## YCo<sub>2</sub>B<sub>2</sub> [#139], Fuchs–Sondheimer p = 0, no grain-boundary scattering, averaged over orientations
r2SCAN with spin–orbit coupling + a Boltzmann size-effect model results
remark: not checked against measurements; its bulk resistivity comes from a calculation that missed its lab check
thin-film resistivity at 295 K and 5 nm thickness: 27.9 uOhm cm
thin-film resistivity at 295 K and 10 nm thickness: 20.5 uOhm cm
thin-film resistivity at 295 K and 20 nm thickness: 16.6 uOhm cm
thin-film resistivity at 295 K and 50 nm thickness: 14.2 uOhm cm

## H-phase Ti<sub>2</sub>AlN, (10-11) single crystal, in-plane transport perpendicular to [-12-10], fully diffuse surface scattering (p = 0)
r2SCAN + a Boltzmann size-effect model results
remark: not checked against measurements; its bulk resistivity comes from a calculation that missed its lab check
thin-film resistivity at 295 K and 5 nm thickness: 35.5 uOhm cm
thin-film resistivity at 295 K and 10 nm thickness: 29.7 uOhm cm
thin-film resistivity at 295 K and 20 nm thickness: 26.6 uOhm cm

## ZrIr [Cmcm], (111) top surface, current along [10-1], single crystal with fully diffuse surfaces
r2SCAN + a Boltzmann size-effect model results
remark: not checked against measurements; its bulk resistivity comes from a calculation that missed its lab check
thin-film resistivity at 295 K and 5 nm thickness: 31.9 uOhm cm
thin-film resistivity at 295 K and 10 nm thickness: 22.6 uOhm cm
thin-film resistivity at 295 K and 20 nm thickness: 17.3 uOhm cm

## Y<sub>2</sub>Rh<sub>3</sub>Ge [#166], Fuchs–Sondheimer p = 0, no grain-boundary scattering, averaged over orientations
r2SCAN + a Boltzmann size-effect model results
remark: not checked against measurements; its bulk resistivity comes from a calculation that missed its lab check
thin-film resistivity at 295 K and 5 nm thickness: 49.3 uOhm cm
thin-film resistivity at 295 K and 10 nm thickness: 40.4 uOhm cm
thin-film resistivity at 295 K and 20 nm thickness: 35.9 uOhm cm
thin-film resistivity at 295 K and 50 nm thickness: 33.4 uOhm cm

## copper disulfide (CuS<sub>2</sub>) [#58], J ∥ [001] on (100), single crystal, Fuchs-Sondheimer-type diffuse surfaces with p = 0
r2SCAN + a Boltzmann size-effect model results
remark: not checked against measurements; its bulk resistivity comes from a calculation that missed its lab check
thin-film resistivity at 295 K and 5 nm thickness: 41.1 uOhm cm
thin-film resistivity at 295 K and 10 nm thickness: 32.5 uOhm cm
thin-film resistivity at 295 K and 20 nm thickness: 28.1 uOhm cm

## nickeline (nickel arsenide) [#194], (11-20) single crystal, in-plane transport perpendicular to [0001], fully diffuse surface scattering (p = 0)
r2SCAN + a Boltzmann size-effect model results
remark: not checked against measurements; its bulk resistivity comes from a calculation that missed its lab check; the lattice has imaginary phonons at 295 K in one or more functionals
thin-film resistivity at 295 K and 5 nm thickness: 24.8 uOhm cm
thin-film resistivity at 295 K and 10 nm thickness: 19.7 uOhm cm
thin-film resistivity at 295 K and 20 nm thickness: 17.3 uOhm cm

## rhodium (Rh) [#225], J ∥ [10-1] on (111), single crystal, Fuchs-Sondheimer-type diffuse surfaces with p = 0
r2SCAN + a Boltzmann size-effect model results
thin-film resistivity at 295 K and 5 nm thickness: 6.87 uOhm cm
thin-film resistivity at 295 K and 10 nm thickness: 5.73 uOhm cm
thin-film resistivity at 295 K and 20 nm thickness: 5.11 uOhm cm

## Ru<sub>2</sub>B<sub>3</sub> [#194], J ∥ [-12-10] on (10-11), single crystal, Fuchs-Sondheimer-type diffuse surfaces with p = 0
r2SCAN + a Boltzmann size-effect model results
remark: not checked against measurements; its bulk resistivity comes from a calculation that missed its lab check
thin-film resistivity at 295 K and 5 nm thickness: 12.5 uOhm cm
thin-film resistivity at 295 K and 10 nm thickness: 8.87 uOhm cm
thin-film resistivity at 295 K and 20 nm thickness: 6.81 uOhm cm

## ScRuSi [#62], Fuchs–Sondheimer p = 0, no grain-boundary scattering, averaged over orientations
r2SCAN with spin–orbit coupling + a Boltzmann size-effect model results
remark: not checked against measurements; its bulk resistivity comes from a calculation that missed its lab check
thin-film resistivity at 295 K and 5 nm thickness: 104 uOhm cm
thin-film resistivity at 295 K and 10 nm thickness: 95.3 uOhm cm
thin-film resistivity at 295 K and 20 nm thickness: 91.3 uOhm cm
thin-film resistivity at 295 K and 50 nm thickness: 89.0 uOhm cm

## AuCu3-type YSn3 [Pm-3m], averaged over orientations, single crystal with fully diffuse surfaces
RPBE + a Boltzmann size-effect model results
remark: not checked against measurements; its bulk resistivity comes from a calculation that missed its lab check; the phonons aren't converged
thin-film resistivity at 295 K and 5 nm thickness: 35.4 uOhm cm
thin-film resistivity at 295 K and 10 nm thickness: 30.5 uOhm cm
thin-film resistivity at 295 K and 20 nm thickness: 28.2 uOhm cm
thin-film resistivity at 295 K and 50 nm thickness: 26.8 uOhm cm

## Mg<sub>2</sub>Rh [#139], (101) single crystal, in-plane transport perpendicular to [010], fully diffuse surface scattering (p = 0)
r2SCAN + a Boltzmann size-effect model results
remark: not checked against measurements; its bulk resistivity comes from a calculation that missed its lab check
thin-film resistivity at 295 K and 5 nm thickness: 12.1 uOhm cm
thin-film resistivity at 295 K and 10 nm thickness: 8.97 uOhm cm
thin-film resistivity at 295 K and 20 nm thickness: 7.08 uOhm cm

## L12 NbZn<sub>3</sub> [#221], J ∥ [001] on (110), single crystal, Fuchs-Sondheimer-type diffuse surfaces with p = 0
r2SCAN + a Boltzmann size-effect model results
remark: not checked against measurements; its bulk resistivity comes from a calculation that missed its lab check
thin-film resistivity at 295 K and 5 nm thickness: 29.2 uOhm cm
thin-film resistivity at 295 K and 10 nm thickness: 20.4 uOhm cm
thin-film resistivity at 295 K and 20 nm thickness: 15.8 uOhm cm

## LiPd [#187], J ∥ [-12-10] on (10-10), single crystal, Fuchs-Sondheimer-type diffuse surfaces with p = 0
r2SCAN + a Boltzmann size-effect model results
remark: not checked against measurements; its bulk resistivity comes from a calculation that missed its lab check
thin-film resistivity at 295 K and 5 nm thickness: 7.36 uOhm cm
thin-film resistivity at 295 K and 10 nm thickness: 5.16 uOhm cm
thin-film resistivity at 295 K and 20 nm thickness: 3.91 uOhm cm

## ZrAu<sub>3</sub> [#59], top surface (001), transport along [100], monocrystalline, completely diffuse boundary scattering, cell chosen with a < b
r2SCAN + a Boltzmann size-effect model results
remark: not checked against measurements; its bulk resistivity comes from a calculation that missed its lab check
thin-film resistivity at 295 K and 5 nm thickness: 41.9 uOhm cm
thin-film resistivity at 295 K and 10 nm thickness: 37.1 uOhm cm
thin-film resistivity at 295 K and 20 nm thickness: 34.7 uOhm cm

## Li2PdGa [F-43m], averaged over orientations, single crystal with fully diffuse surfaces
RPBE + a Boltzmann size-effect model results
remark: not checked against measurements; its bulk resistivity comes from a calculation that missed its lab check
thin-film resistivity at 295 K and 5 nm thickness: 17.9 uOhm cm
thin-film resistivity at 295 K and 10 nm thickness: 13.8 uOhm cm
thin-film resistivity at 295 K and 20 nm thickness: 11.7 uOhm cm
thin-film resistivity at 295 K and 50 nm thickness: 10.4 uOhm cm

## MgCuSn [#216], Fuchs–Sondheimer p = 0, no grain-boundary scattering, averaged over orientations
r2SCAN with spin–orbit coupling + a Boltzmann size-effect model results
remark: not checked against measurements; its bulk resistivity comes from a calculation that missed its lab check
thin-film resistivity at 295 K and 5 nm thickness: 15.9 uOhm cm
thin-film resistivity at 295 K and 10 nm thickness: 11.2 uOhm cm
thin-film resistivity at 295 K and 20 nm thickness: 8.67 uOhm cm
thin-film resistivity at 295 K and 50 nm thickness: 7.05 uOhm cm

## dizirconium silicide (Zr<sub>2</sub>Si) [#140], J ∥ [11-1] on (101), single crystal, Fuchs-Sondheimer-type diffuse surfaces with p = 0
r2SCAN + a Boltzmann size-effect model results
remark: not checked against measurements; its bulk resistivity comes from a calculation that missed its lab check
thin-film resistivity at 295 K and 5 nm thickness: 56.1 uOhm cm
thin-film resistivity at 295 K and 10 nm thickness: 41.7 uOhm cm
thin-film resistivity at 295 K and 20 nm thickness: 33.9 uOhm cm

## Heusler MgNi<sub>2</sub>In, Fuchs–Sondheimer p = 0, no grain-boundary scattering, averaged over orientations
RPBE + a Boltzmann size-effect model results
remark: not checked against measurements; its bulk resistivity comes from a calculation that missed its lab check
thin-film resistivity at 295 K and 5 nm thickness: 15.2 uOhm cm
thin-film resistivity at 295 K and 10 nm thickness: 11.4 uOhm cm
thin-film resistivity at 295 K and 20 nm thickness: 9.29 uOhm cm
thin-film resistivity at 295 K and 50 nm thickness: 7.94 uOhm cm

## pentatungsten trisilicide (W<sub>5</sub>Si<sub>3</sub>) [#140], Fuchs–Sondheimer p = 0, no grain-boundary scattering, averaged over orientations
RPBE + a Boltzmann size-effect model results
remark: not checked against measurements; its bulk resistivity comes from a calculation that missed its lab check
thin-film resistivity at 295 K and 5 nm thickness: 72.0 uOhm cm
thin-film resistivity at 295 K and 10 nm thickness: 63.8 uOhm cm
thin-film resistivity at 295 K and 20 nm thickness: 59.9 uOhm cm
thin-film resistivity at 295 K and 50 nm thickness: 57.7 uOhm cm

## B2 osmium monosilicide, J ∥ [001] on (110), single crystal, Fuchs-Sondheimer-type diffuse surfaces with p = 0
r2SCAN + a Boltzmann size-effect model results
remark: not checked against measurements; its bulk resistivity comes from a calculation that missed its lab check
thin-film resistivity at 295 K and 5 nm thickness: 13.7 uOhm cm
thin-film resistivity at 295 K and 10 nm thickness: 9.49 uOhm cm
thin-film resistivity at 295 K and 20 nm thickness: 7.09 uOhm cm

## hexagonal PtPb, (11-20) single crystal, in-plane transport perpendicular to [0001], fully diffuse surface scattering (p = 0)
r2SCAN + a Boltzmann size-effect model results
remark: not checked against measurements; its bulk resistivity comes from a calculation that missed its lab check
thin-film resistivity at 295 K and 5 nm thickness: 22.7 uOhm cm
thin-film resistivity at 295 K and 10 nm thickness: 18.2 uOhm cm
thin-film resistivity at 295 K and 20 nm thickness: 15.9 uOhm cm

## WAlB [Cmcm], averaged over orientations, single crystal with fully diffuse surfaces
RPBE + a Boltzmann size-effect model results
remark: not checked against measurements; its bulk resistivity comes from a calculation that missed its lab check
thin-film resistivity at 295 K and 5 nm thickness: 64.6 uOhm cm
thin-film resistivity at 295 K and 10 nm thickness: 48.8 uOhm cm
thin-film resistivity at 295 K and 20 nm thickness: 40.2 uOhm cm
thin-film resistivity at 295 K and 50 nm thickness: 35.1 uOhm cm

## CsCl-type rhodium aluminide, (111) single crystal, in-plane transport perpendicular to [10-1], fully diffuse surface scattering (p = 0)
r2SCAN + a Boltzmann size-effect model results
remark: not checked against measurements; its bulk resistivity comes from a calculation that missed its lab check
thin-film resistivity at 295 K and 5 nm thickness: 17.7 uOhm cm
thin-film resistivity at 295 K and 10 nm thickness: 11.8 uOhm cm
thin-film resistivity at 295 K and 20 nm thickness: 8.42 uOhm cm

## D022 TaNi<sub>3</sub> [#139], J ∥ [1-11] on (110), single crystal, Fuchs-Sondheimer-type diffuse surfaces with p = 0
r2SCAN + a Boltzmann size-effect model results
remark: not checked against measurements; its bulk resistivity comes from a calculation that missed its lab check
thin-film resistivity at 295 K and 5 nm thickness: 26.4 uOhm cm
thin-film resistivity at 295 K and 10 nm thickness: 18.8 uOhm cm
thin-film resistivity at 295 K and 20 nm thickness: 14.6 uOhm cm

## Heusler LiAg<sub>2</sub>In [#225], Fuchs–Sondheimer p = 0, no grain-boundary scattering, averaged over orientations
PBEsol + a Boltzmann size-effect model results
remark: not checked against measurements; its bulk resistivity comes from a calculation that missed its lab check
thin-film resistivity at 295 K and 5 nm thickness: 15.4 uOhm cm
thin-film resistivity at 295 K and 10 nm thickness: 11.3 uOhm cm
thin-film resistivity at 295 K and 20 nm thickness: 9.04 uOhm cm
thin-film resistivity at 295 K and 50 nm thickness: 7.67 uOhm cm

## BaAg5 [P6/mmm], (10-11) top surface, current in that plane and perpendicular to [-12-10], single crystal with fully diffuse surfaces
r2SCAN + a Boltzmann size-effect model results
remark: not checked against measurements; its bulk resistivity comes from a calculation that missed its lab check
thin-film resistivity at 295 K and 5 nm thickness: 51.2 uOhm cm
thin-film resistivity at 295 K and 10 nm thickness: 38.3 uOhm cm
thin-film resistivity at 295 K and 20 nm thickness: 31.9 uOhm cm

## Ta [Im-3m], averaged over orientations, single crystal with fully diffuse surfaces
PBEsol + a Boltzmann size-effect model results
thin-film resistivity at 295 K and 5 nm thickness: 16.1 uOhm cm
thin-film resistivity at 295 K and 10 nm thickness: 14.0 uOhm cm
thin-film resistivity at 295 K and 20 nm thickness: 13.0 uOhm cm
thin-film resistivity at 295 K and 50 nm thickness: 12.5 uOhm cm

## cubic Laves phase CuBe<sub>2</sub>, J ∥ [1-10] on (110), single crystal, Fuchs-Sondheimer-type diffuse surfaces with p = 0
r2SCAN + a Boltzmann size-effect model results
remark: not checked against measurements; its bulk resistivity comes from a calculation that missed its lab check
thin-film resistivity at 295 K and 5 nm thickness: 13.6 uOhm cm
thin-film resistivity at 295 K and 10 nm thickness: 9.78 uOhm cm
thin-film resistivity at 295 K and 20 nm thickness: 7.44 uOhm cm

## NbAu<sub>2</sub> [#191], (10-11) single crystal, in-plane transport perpendicular to [-12-10], fully diffuse surface scattering (p = 0)
PBEsol + a Boltzmann size-effect model results
remark: not checked against measurements; its bulk resistivity comes from a calculation that missed its lab check; the phonons aren't converged; the lattice has imaginary phonons at 295 K in one or more functionals
thin-film resistivity at 295 K and 5 nm thickness: 47.4 uOhm cm
thin-film resistivity at 295 K and 10 nm thickness: 33.5 uOhm cm
thin-film resistivity at 295 K and 20 nm thickness: 26.2 uOhm cm

## φ-AgIn2 [I4/mcm], averaged over orientations, single crystal with fully diffuse surfaces
RPBE + a Boltzmann size-effect model results
remark: not checked against measurements; its bulk resistivity comes from a calculation that missed its lab check
thin-film resistivity at 295 K and 5 nm thickness: 26.3 uOhm cm
thin-film resistivity at 295 K and 10 nm thickness: 21.2 uOhm cm
thin-film resistivity at 295 K and 20 nm thickness: 18.5 uOhm cm
thin-film resistivity at 295 K and 50 nm thickness: 17.0 uOhm cm

## FeSi-type rhodium silicide, J ∥ [100] on (001), single crystal, Fuchs-Sondheimer-type diffuse surfaces with p = 0
r2SCAN + a Boltzmann size-effect model results
remark: not checked against measurements; its bulk resistivity comes from a calculation that missed its lab check; leaves out conduction by topological surface states
thin-film resistivity at 295 K and 5 nm thickness: 146 uOhm cm
thin-film resistivity at 295 K and 10 nm thickness: 111 uOhm cm
thin-film resistivity at 295 K and 20 nm thickness: 88.9 uOhm cm

## CaZn<sub>5</sub> [#191], Fuchs–Sondheimer p = 0, no grain-boundary scattering, averaged over orientations
RPBE + a Boltzmann size-effect model results
remark: not checked against measurements; its bulk resistivity comes from a calculation that missed its lab check
thin-film resistivity at 295 K and 5 nm thickness: 28.7 uOhm cm
thin-film resistivity at 295 K and 10 nm thickness: 22.3 uOhm cm
thin-film resistivity at 295 K and 20 nm thickness: 19.0 uOhm cm
thin-film resistivity at 295 K and 50 nm thickness: 17.1 uOhm cm